First-principles data

r²SCAN predicts that rhombohedral magnesium lanthanum titanium oxide (MgLa2TiO6) in R-3, #148 has a calculated bandgap of 3.6 eV.